- NiRe$_2$O$_8$ (nickel perrhenate) [C2/m]: r2SCAN+U+rVV10 bulk modulus K 22 GPa